DFT results

The V_Te⁰ defect (site 2 of 8) in tungsten titanium molybdenum telluride W₂TiMoTe₈ (No. 156) (calculated in a cell of 36 atoms) was studied in r2SCAN-L, where its density of states within about 0.4 eV of the Fermi level equals 0.368 states/eV per atom.

Pd4AgO8 (C2/m) was studied in HSE12s, where its density of states within about 0.4 eV of the Fermi level equals 0.464 states/eV per atom.

The Hf_Zr defect in barium scandium zirconium oxide Ba₂ScZrO₆ (No. 225) (1/4 substitution) was studied in r2SCAN meta-GGA, where its density of states within about 0.4 eV of the Fermi level equals 0.714 states/eV per atom.

Ag4TeS5 (I4/m) was studied in LAK, where its density of states within about 0.4 eV of the Fermi level equals 0.498 states/eV per atom.

Within SCAN, the strontium rhodium cobalt oxide SrRhCoO₆ (No. 149) is found to have a density of states within about 0.4 eV of the Fermi level of 0.378 states/eV per atom, a spin polarisation near the Fermi level of -76.92 % and a largest spin moment on one atom of 1.114 μB.

Within r2SCAN meta-GGA, the Al_Cu defect in L1₁-ordered PtCu (1/16 substitution) is found to have a density of states within about 0.4 eV of the Fermi level of 0.460 states/eV per atom.

Within HSE06 hybrid DFT, the Pd_Ru defect (8-fold site) in tungsten ruthenium silicide WRu₅Si₄ (No. 123) (20% Pd substitution) (remark: doubtful) is found to have a density of states within about 0.4 eV of the Fermi level of 0.277 states/eV per atom.

Within HSE06 hybrid DFT, the Hᵢ⁰ defect in intermetallic MnPd₁₄Ga (No. 123) (calculated in a cell of 32 atoms) is found to have a density of states within about 0.4 eV of the Fermi level of 0.504 states/eV per atom, a spin polarisation near the Fermi level of -40.54 %, a net spin moment of the cell of 15.7 μB and a largest spin moment on one atom of 4.435 μB.

The Mn_Nb defect in L21 NbRu₂Al (1/8 substitution) was studied in DFT (PBEsol), where its density of states within about 0.4 eV of the Fermi level equals 0.181 states/eV per atom, its spin polarisation near the Fermi level equals 33.06 %, its net spin moment of the cell equals 2.043 μB and its largest spin moment on one atom equals 2.583 μB.

Within r2SCAN+SOC, intermetallic V₆RhPd (No. 200) is found to have a density of states within about 0.4 eV of the Fermi level of 1.084 states/eV per atom.

The In_Zn defect in intermetallic Zr₅Zn (No. 123) (11.1% In substitution) was studied in DFT (PBEsol), where its density of states within about 0.4 eV of the Fermi level equals 1.140 states/eV per atom.

The Al_Zr⁰ defect in intermetallic Zr₂Co₂Al (No. 127) (calculated in a cell of 30 atoms) was studied in HSEsol, where its density of states within about 0.4 eV of the Fermi level equals 0.598 states/eV per atom.

Within r2SCAN-L, Bi substituting for Ge (site 1 of 2) in IrPd3Ge2Si2 (Pm) (1 in 8) is found to have a density of states within about 0.4 eV of the Fermi level of 0.282 states/eV per atom.

intermetallic La₂Zn₃Al₆ (No. 157) was studied in OFR2, where its density of states within about 0.4 eV of the Fermi level equals 0.289 states/eV per atom.

Within HSE06 hybrid DFT, the V_Al⁰ defect (site 1 of 2) in intermetallic Ag₂Al (No. 8) (calculated in a cell of 36 atoms) is found to have a density of states within about 0.4 eV of the Fermi level of 0.246 states/eV per atom.

Within DFT (PBEsol), intermetallic V₂Fe₃Pt₃ (No. 47) (remark: doubtful) is found to have a density of states within about 0.4 eV of the Fermi level of 0.761 states/eV per atom, a spin polarisation near the Fermi level of -56.87 % and a largest spin moment on one atom of 2.559 μB.

A neutral As vacancy in Ti6AuAs2 (P31m) (27-atom cell) was studied in r2SCAN meta-GGA, where its density of states within about 0.4 eV of the Fermi level equals 0.939 states/eV per atom.

A neutral Ru vacancy in Ca3Ru4Ge4 (I-43m) (44-atom cell) was studied in HSE06 hybrid DFT, where its density of states within about 0.4 eV of the Fermi level equals 0.357 states/eV per atom.

Within DFT (PBEsol), a neutral K vacancy in KTlTe5 (Cm) (28-atom cell) is found to have a density of states within about 0.4 eV of the Fermi level of 0.397 states/eV per atom.

The Mg_Au⁰ defect in intermetallic MgAu₂Bi (No. 123) (calculated in a cell of 32 atoms) was studied in DFT (PBEsol) (remark: doubtful), where its density of states within about 0.4 eV of the Fermi level equals 0.333 states/eV per atom.

The V_Te⁰ defect (5-fold site) in lanthanum telluride La₄Te₇ (No. 35) (calculated in a cell of 33 atoms) was studied in HSE06 hybrid DFT, where its density of states within about 0.4 eV of the Fermi level equals 0.230 states/eV per atom.

Within r2SCAN meta-GGA, the Sn_Zr defect (site 1 of 2) in zirconium titanium niobium nitride Zr₂Ti₃NbN₆ (No. 156) (1/8 substitution) is found to have a density of states within about 0.4 eV of the Fermi level of 0.382 states/eV per atom.

Within HSE06 hybrid DFT, the Sn_Ga defect in intermetallic Sc₂AgGa (No. 123) (1/8 substitution) is found to have a density of states within about 0.4 eV of the Fermi level of 0.484 states/eV per atom.

the rubidium cobalt selenide RbCo₂Se₂ (No. 139) was studied in r2SCAN meta-GGA (remark: doubtful: it relaxed to a cell whose proportions differ from the given one's by over 8%), where its density of states within about 0.4 eV of the Fermi level equals 0.513 states/eV per atom, its spin polarisation near the Fermi level equals -57.16 %, its shear modulus (Hill average) equals 24.61 GPa, its Young's modulus (Hill average) equals 61.35 GPa, its elastic constant C11 equals 85.87 GPa and its elastic constant C12 equals 16.37 GPa.